Within optB88-vdW//rev-vdW-DF2, the dissociation step *CNH2 → *NH2 + *C on the Al-terminated (100) facet of NiAl (remark: the same calculation in rev-vdW-DF2 missed its lab check) is found to have an activation barrier from the adsorbed reactant of 0.41 eV.

Within r2SCAN+rVV10//rev-vdW-DF2, the reaction TiI4* → TiI3* + I* on Al-terminated Al3Ti(110) precovered with 17.9 Ti per nm² (1.4 nm² cell) (remark: the same calculation in rev-vdW-DF2 missed its lab check on clean surfaces' barriers; may include the slab's own magnetism; the program warned about an electronic state; it may split as it lands; the top lies below the separated reactants or products) is found to have an activation barrier from the adsorbed reactant of -0.03 eV.